Cs$_2$IrNa$_2$O$_4$ (space group C2/m) by DFT-HSE06 -> electronic permittivity 3.58, refractive index 1.89, birefringence 0.159, reflectance below the gap 0.095, electronic polarisability 18.2 Å³ per formula unit
MgHgSe2 (space group Pmn21) by DFT-HSE06 -> electronic permittivity 6.25, refractive index 2.50, birefringence 0.084, reflectance below the gap 0.184, electronic polarisability 16.7 Å³ per formula unit
K$_2$Pd$_3$S$_6$U (space group Fmmm) by PBEsol+U -> electronic permittivity 7.05, ionic permittivity 10.5, refractive index 2.66, birefringence 0.694, reflectance below the gap 0.205, electronic polarisability 45.2 Å³ per formula unit
Cd$_3$HgSe$_4$ (space group Pmn2$_1$) by DFT-HSE06 -> electronic permittivity 6.69, refractive index 2.59, birefringence 0.021, reflectance below the gap 0.196, electronic polarisability 35.7 Å³ per formula unit
BaN$_3$SrTa (space group C2/c) by DFT-HSE06 -> electronic permittivity 5.93, refractive index 2.44, birefringence 0.255, reflectance below the gap 0.175, electronic polarisability 15.6 Å³ per formula unit
Yb(OH)2Cl (space group Pnma) by DFT-HSE06 -> electronic permittivity 3.29, refractive index 1.81, birefringence 0.059, reflectance below the gap 0.084, electronic polarisability 7.00 Å³ per formula unit
Ag$_3$O$_4$P (space group Pmn2$_1$) by DFT-HSE06 -> electronic permittivity 3.58, refractive index 1.89, birefringence 0.032, reflectance below the gap 0.095, electronic polarisability 12.4 Å³ per formula unit [measured: Ag3O4P (cubic, H2_1 type): refractive index 1.975 (at 589 nm)]
Y2O3 (space group R-3c) by DFT-r2SCAN -> electronic permittivity 3.86, ionic permittivity 11.1, refractive index 1.97, birefringence 0.052, reflectance below the gap 0.106, electronic polarisability 8.49 Å³ per formula unit [measured: Y2O3 (Ia-3): electronic permittivity 3.72 (square of refractive index), refractive index 1.92 (average index)]